Within a search for surface states (r2SCAN), LuGaO3 (P63cm) is found to have a calculated band gap narrowing due to unoccupied surface states of 0.00 eV, a calculated in-gap extent of occupied surface states above the bulk VBM of 0.15 eV and a calculated combined extension of occupied and unoccupied surface states into the gap of 0.15 eV.

Within a search for surface states (r2SCAN), MgZn2S3 (Cmc21) (remark: may differ on a face or cut of like energy) is found to have a calculated band gap narrowing due to unoccupied surface states of 0.00 eV, a calculated in-gap extent of occupied surface states above the bulk VBM of 0.00 eV and a calculated combined extension of occupied and unoccupied surface states into the gap of 0.00 eV.

Ag4CdGe2S7 (Cc) was studied in a search for surface states (r2SCAN) (remark: a learned potential puts a cut that couldn't be used 0.09 J/m² lower), where its calculated band gap narrowing due to unoccupied surface states equals 0.00 eV, its calculated in-gap extent of occupied surface states above the bulk VBM equals 0.00 eV and its calculated combined extension of occupied and unoccupied surface states into the gap equals 0.00 eV.

BaLa2O4 (Pnma) was studied in a search for surface states (r2SCAN), where its calculated band gap narrowing due to unoccupied surface states equals 0.22 eV, its calculated in-gap extent of occupied surface states above the bulk VBM equals 0.17 eV and its calculated combined extension of occupied and unoccupied surface states into the gap equals 0.38 eV.